DFT results

| formula | symmetry | case | method | result |
|---|---|---|---|---|
| Ba₂ThS₆ | P4₂/nmc | (100)-oriented surface, d_slab = 8.2 Å | r²SCAN | E_vac − E_CBM 3.46 eV |
| YIr₃AlB | P6₃/mmc | - | BEEF-vdW | bulk modulus 194 GPa |